KO6SbTe [P-6c2, #188]
functional: r²SCAN+rVV10
total magnetic moment per atom: 0.00 Bohr magnetons per atom

Nb5Se2 [I4/mmm, #139]
functional: r²SCAN+rVV10
total magnetic moment per atom: 0.00 Bohr magnetons per atom

AgY4 [I4/m, #87]
functional: r2SCAN
total magnetic moment per atom: 0.00 Bohr magnetons per atom

Sr7MgTa16O48 [Cm]
functional: r²SCANh
total magnetic moment per atom: 0.00 Bohr magnetons per atom

wurtzite-stannite Cu2MgSe4Si
functional: HSEsol
total magnetic moment per atom: 0.00 Bohr magnetons per atom

LaBiOTe2 [P4/nmm]
functional: optB86b-vdW
total magnetic moment per atom: 0.00 Bohr magnetons per atom

CaO16SrZr7 [R3, #146]
functional: r²SCAN0
total magnetic moment per atom: 0.00 Bohr magnetons per atom

Cl11CsHg5 [C2/m, #12]
functional: r²SCAN+rVV10
total magnetic moment per atom: 0.00 Bohr magnetons per atom